DFT results

GaAl4BAs6 [No. 8] was studied in PET-OMat-S (machine-learned potential), where its volume equals 21.9 Å³ per atom. A (001) film of Ag (about 8 Å thick, with Pt for the outermost Ag) was studied in GGA-PBEsol (remark: doubtful), where its density of states within about 0.2 eV of the Fermi level equals 0.893 states/eV per atom. intermetallic InBi [No. 129] was studied in PW91, where its density of states within about 0.2 eV of the Fermi level equals 0.271 states/eV per atom and its mean Fermi velocity equals 6.609 10⁵ m/s. The (110) surface of TiTaRu2 [P4/mmm] (6.5 Å film) was studied in PET-MAD-S 1.6 (machine-learned potential), where its surface energy equals 2.54 J/m². The (100) face of tetragonal GeO2 (8.9 Å thick film) was studied in GGA-PBEsol, where its mean distance to the nearest neighbour equals 1.854 Å, its distance between the film's outermost nuclei equals 8.594 Å and its shortest distance between two atoms equals 1.823 Å. A Cr_Au (q = 0) center in AuCrO2 (gold chromium oxide) [No. 12] (simulation box of 32 atoms) was studied in LDA, where its net spin moment of the cell equals 5 μB. Within GGA-PBEsol, the (100) face of ZrTiO4 (zirconium titanium oxide) [No. 5] (9.7 Å thick film) is found to have an electron affinity of 4.53 eV. Within GGA-PBEsol, the (10-10) surface of ScAlN2 [R-3m] (4.4 Å film) (remark: doubtful: it includes the strain energy of another functional's geometry) is found to have a surface energy of 3.03 J/m².